Calculated properties

DFT (PBEsol) run on ordered W0.75Mo0.25O3 in I4mm, -1.2% isotropic strain within the (001) plane finished: strain normal to the (001) plane = 1.182 %
DFT (PBEsol) run on MnZnTe2 in P-4m2, -1.5% biaxial strain in the (001) plane finished: strain normal to the (001) plane = 1.847 %
r2SCAN meta-GGA run on InSnTe2 (indium tin telluride) in P4/mmm, +0.5% isotropic strain within the (001) plane finished: strain normal to the (001) plane = -0.218 %
DFT (PBE) run on Mn3Co3Pt2 in P4mm, -2% biaxial strain in the (001) plane (remark: not the ground state) finished: strain normal to the (001) plane = 2.344 %
PBE+D3(BJ) run on CdTeMoO6 in P-42_1m, +2% isotropic strain within the (001) plane finished: strain normal to the (001) plane = -1.439 %
DFT (PBEsol) run on ordered Ga0.75Al0.25As in P-4m2, +1% isotropic strain within the (001) plane finished: strain normal to the (001) plane = -0.970 %
DFT (PBE) run on Si2CGe in P-4m2, +1% isotropic strain within the (001) plane finished: strain normal to the (001) plane = -0.855 %
DFT (PBEsol) run on ordered ZnS0.8Te0.2 in I-4m2, +0.5% isotropic strain within the (001) plane finished: strain normal to the (001) plane = -0.583 %
DFT (PBE) run on Co-Pd-Pt-Cu compound Co2PdPtCu4 in P4mm, -0.75% isotropic strain within the (001) plane finished: strain normal to the (001) plane = 1.127 %
DFT (PBEsol) run on HfO2 (hafnium oxide) in P4_2/nmc, -1.6% isotropic strain within the (001) plane finished: strain normal to the (001) plane = 0.746 %
DFT (PBEsol) run on Zn4ZrSb2As2 in P4/mmm, -3% isotropic strain within the (001) plane finished: strain normal to the (001) plane = 1.936 %
DFT (PBEsol) run on ErNbO4 (erbium niobium oxide) in I-4m2, +2% isotropic strain within the (001) plane finished: strain normal to the (001) plane = -2.370 %
r2SCAN meta-GGA run on RbCdSb (rubidium cadmium antimonide) in P4/nmm, +2.4% isotropic strain within the (001) plane finished: strain normal to the (001) plane = -2.014 %
DFT (PBE) run on emplectite (CuBiS2), +1.2% isotropic strain within the (001) plane (remark: doubtful) finished: strain normal to the (001) plane = -1.162 %
DFT (PBE) run on Rb2ClBr in P4/mmm, -1.5% biaxial strain in the (001) plane finished: strain normal to the (001) plane = 0.446 %
DFT (PBEsol) run on K2NiO2 (potassium nickel oxide) in I4/mmm, -3.6% isotropic strain within the (001) plane finished: strain normal to the (001) plane = 1.948 %
DFT (PBE) run on tetragonal ZrOS, +1.5% isotropic strain within the (001) plane finished: strain normal to the (001) plane = -1.143 %
DFT (PBE) run on WTeMo2O12 in I4mm, +2% isotropic strain within the (001) plane finished: strain normal to the (001) plane = -0.478 %
DFT-LDA run on ordered Ta0.25Nb0.75Co2 in P-4m2, -2% isotropic strain within the (001) plane finished: strain normal to the (001) plane = 2.055 %
DFT (PBEsol) run on α-Pt2Si, +0.5% isotropic strain within the (001) plane finished: strain normal to the (001) plane = -0.646 %
DFT (PBEsol) run on ordered Sn0.75Ge0.25O2 in I-42m, -2.4% isotropic strain within the (001) plane finished: strain normal to the (001) plane = 2.690 %
DFT (PBEsol) run on InNaO (indium sodium oxide) in P4/mmm, +2.4% isotropic strain within the (001) plane finished: strain normal to the (001) plane = -0.467 %
DFT (PBEsol) run on Mn-Co-Sn compound Mn3Co3Sn2 in P-4m2, -2.4% isotropic strain within the (001) plane finished: strain normal to the (001) plane = 2.642 %
DFT (PBE) run on Sn3CGe2 in I-4m2, +2.25% isotropic strain within the (001) plane finished: strain normal to the (001) plane = -2.096 %
DFT (PBE) run on SnSi2Ge3 in I-4m2, -3% isotropic strain within the (001) plane finished: strain normal to the (001) plane = 2.186 %
DFT (PBE) run on Pb2FeNbO6 (lead iron niobium oxide) in P4/mmm, -2.4% isotropic strain within the (001) plane (remark: not the ground state) finished: strain normal to the (001) plane = 2.839 %
r2SCAN meta-GGA run on Pd4Se (palladium selenide) in P-42_1c, -1% isotropic strain within the (001) plane finished: strain normal to the (001) plane = 1.520 %
DFT (PBE) run on ordered In0.5Al0.5Bi in P-4m2, +1.6% isotropic strain within the (001) plane finished: strain normal to the (001) plane = -1.706 %
DFT (PBEsol) run on Fe2Pt3Ni3 in P4mm, -1.5% biaxial strain in the (001) plane finished: strain normal to the (001) plane = 1.907 %
DFT (PBE) run on NaC (sodium carbide) in I4_1/acd, +0.75% isotropic strain within the (001) plane finished: strain normal to the (001) plane = -0.423 %
DFT (PBE) run on TiMoN (titanium molybdenum nitride) in I4_1md, -0.8% isotropic strain within the (001) plane finished: strain normal to the (001) plane = 1.501 %
DFT-LDA run on Fe-Co compound Fe2Co5 in I4/mmm, -1.5% isotropic strain within the (001) plane (remark: doubtful) finished: strain normal to the (001) plane = 1.311 %